We ran r2SCAN meta-GGA on a (011)-oriented Magnéli phase V₈O₁₅ surface (top layer O, then O and 2 O) and found that its average surface stress (fxx + fyy)/2 (positive in tension) is 1.1 N/m.